Simulation summary

Task: estimate the WC result for WC-type NbN (-1% uniaxial strain along [0001]).
Answer: electronic DOS in a window of about ±0.2 eV centered on the Fermi energy 0.126 states/eV per atom